DFT results

According to DFT (r2SCAN), Ag substituting for In in AuCu3In (space group C2/c) (1 in 6) has a density of states within about 0.4 eV of the Fermi level of 0.278 states/eV per atom.
At the DFT (r2SCAN) level, Sc8Cu8PO15 (space group P3m1, no. 156) shows a lattice constant a of 6.485 Å and a lattice constant c of 11.59 Å.